Formula	Symmetry	Case	Functional	Remark	Result
triclinic Fe13Si2 (iron silicide)	P-1	Sn dopant on a Si site (Sn_Si), site fraction 1/4	r²SCAN	-	density of states within about 0.4 eV of the Fermi level 0.563 states/eV per atom; spin polarisation near the Fermi level -34.67 %; net spin moment of the cell 65.83 μB; largest spin moment on one atom 2.774 μB
modified-fluorite RuO2	-	Cr dopant on a Ru site (Cr_Ru), site fraction 1/8	HISS	doubtful: the cell isn't fully relaxed	density of states within about 0.4 eV of the Fermi level 0.053 states/eV per atom; net spin moment of the cell 0.000 μB; largest spin moment on one atom 2.613 μB
YbCuPbSe3	Cmcm	-	r²SCAN	doubtful	density of states within about 0.4 eV of the Fermi level 2.115 states/eV per atom
BeCu2GeSe4	I-42m	Sb substituting for Se, 1 in 16	GGA-PBEsol	-	density of states within about 0.4 eV of the Fermi level 0.231 states/eV per atom
TaGe	P213	Si substituting for Ge, 1 in 16	r2SCAN+SOC	-	density of states within about 0.4 eV of the Fermi level 0.335 states/eV per atom
Zr2TiNb2N5	I4mm	C substituting for N (next to 2 Nb and 4 Zr), 1 in 25	HSE	-	density of states within about 0.4 eV of the Fermi level 0.319 states/eV per atom
tetragonal Y2Ru3CoSi4 (yttrium ruthenium cobalt silicide)	P-4m2	neutral vacancy on the Ru sublattice (V_Ru) (site 2 of 3), 30 atoms/cell	HSE	-	density of states within about 0.4 eV of the Fermi level 0.350 states/eV per atom
orthorhombic Ga4NP2Sb	Pmm2	neutral vacancy on the Sb sublattice (V_Sb), 32 atoms/cell	optPBE-vdW	-	density of states within about 0.4 eV of the Fermi level 0.152 states/eV per atom
monoclinic Sc-Au-Al-Zn compound Sc3Au2Al3Zn	Cm	-	GGA-PBEsol	-	density of states within about 0.4 eV of the Fermi level 0.594 states/eV per atom
VWPd	P4/nmm	-	HSE	-	density of states within about 0.4 eV of the Fermi level 0.530 states/eV per atom
orthorhombic U-Au-Al compound UAu2Al2	Cmme	Lu dopant on a U site (Lu_U), site fraction 1/6	SOGGA11	not the ground state	density of states within about 0.4 eV of the Fermi level 1.307 states/eV per atom; spin polarisation near the Fermi level 60.02 %; net spin moment of the cell 11.81 μB; largest spin moment on one atom 2.272 μB
NaCl-type GaTe	-	Pb dopant on a Ga site (Pb_Ga), site fraction 1/27	r²SCAN	doubtful	density of states within about 0.4 eV of the Fermi level 0.465 states/eV per atom
tetragonal Ti-Au compound TiAu2	I4/mmm	Li dopant on an Au site (Li_Au), site fraction 1/18	GGA-PBEsol	-	density of states within about 0.4 eV of the Fermi level 0.716 states/eV per atom; spin polarisation near the Fermi level 20.50 %; net spin moment of the cell 2.932 μB; largest spin moment on one atom 0.284 μB
monoclinic MgNiF5 (magnesium nickel fluoride)	C2/c	-	GGA-PBEsol	not the ground state	density of states within about 0.4 eV of the Fermi level 0.266 states/eV per atom; spin polarisation near the Fermi level 73.68 %; largest spin moment on one atom 0.811 μB
rhombohedral Hf2Ta2V3C7 (hafnium tantalum vanadium carbide)	R3m	Ti dopant on a vanadium site (Ti_V) (site 3 of 3), 16.7% Ti-doped	LDA	-	density of states within about 0.4 eV of the Fermi level 0.359 states/eV per atom
trigonal Ta2W2SSe7	P3m1	neutral vacancy on the Ta sublattice (V_Ta) (site 1 of 2), 48 atoms/cell	HSE06+D3(BJ)	-	density of states within about 0.4 eV of the Fermi level 0.251 states/eV per atom
trigonal Ti3AgS6 (titanium silver sulfide)	P-31c	Br dopant on a S site (Br_S), site fraction 1/24	r²SCAN	-	density of states within about 0.4 eV of the Fermi level 0.509 states/eV per atom
Ge10SiC	Cm	-	HSE	-	density of states within about 0.4 eV of the Fermi level 0.050 states/eV per atom
monoclinic Y-Pt compound Y5Pt4	C2/m	-	GGA-PBEsol	-	density of states within about 0.4 eV of the Fermi level 0.714 states/eV per atom
SrMgPdGe2	I-4m2	Ag substituting for Pd, 1 in 5	GGA-PBEsol	-	density of states within about 0.4 eV of the Fermi level 0.317 states/eV per atom
tetragonal Nb-W-Mo compound NbWMo6	P4/mmm	Bi dopant on a W site (Bi_W), site fraction 1/4	HISS	-	density of states within about 0.4 eV of the Fermi level 0.391 states/eV per atom
Ba2Ga3Al4Ge	P-4m2	-	r²SCAN	-	density of states within about 0.4 eV of the Fermi level 0.238 states/eV per atom
cubic CrCu3Se4 (chromium copper selenide)	P-43m	Fe dopant on a Cr site (Fe_Cr), site fraction 1/4	r2SCAN+rVV10	-	density of states within about 0.4 eV of the Fermi level 0.423 states/eV per atom; spin polarisation near the Fermi level 63.82 %; net spin moment of the cell 6.034 μB; largest spin moment on one atom 3.170 μB
NbAu2	P6/mmm	Si substituting for Au, 1 in 18	HSE	-	density of states within about 0.4 eV of the Fermi level 0.394 states/eV per atom
hexagonal TaNbC2 (tantalum niobium carbide)	P-6m2	neutral native C interstitial (C_i), 32 atoms/cell	HSE	-	density of states within about 0.4 eV of the Fermi level 0.282 states/eV per atom
tetragonal FeNi2S4 (iron nickel sulfide)	I4_1/amd	neutral Ni on the S site (Ni_S), 28 atoms/cell	AM05	-	density of states within about 0.4 eV of the Fermi level 0.642 states/eV per atom; spin polarisation near the Fermi level -28.80 %; net spin moment of the cell 5.656 μB; largest spin moment on one atom 2.076 μB
hexagonal Ti-Cu compound TiCu3	P6_3/mmc	Li dopant on a Cu site (Li_Cu), site fraction 1/18	r²SCAN	-	density of states within about 0.4 eV of the Fermi level 0.826 states/eV per atom
tetragonal Ir-Rh-Ga compound Ir2RhGa4	I4/mmm	-	r²SCAN	-	density of states within about 0.4 eV of the Fermi level 0.399 states/eV per atom
monoclinic Sc6GeS5	C2/m	Se dopant on a S site (Se_S) (site 3 of 3), site fraction 1/20	r²SCAN	-	density of states within about 0.4 eV of the Fermi level 0.445 states/eV per atom
tetragonal Ca2Pd3AgAs4 (calcium palladium silver arsenide)	P-4m2	-	GGA-PBEsol	-	density of states within about 0.4 eV of the Fermi level 0.350 states/eV per atom
hexagonal Hf-Zr-Ga-Bi compound Hf3Zr3GaBi2	P-62m	neutral vacancy on the Zr sublattice (V_Zr), 27 atoms/cell	HSEsol	-	density of states within about 0.4 eV of the Fermi level 0.424 states/eV per atom
rhombohedral Ca-Mg-Al compound Ca2MgAl3	R-3m	-	TM	-	density of states within about 0.4 eV of the Fermi level 0.553 states/eV per atom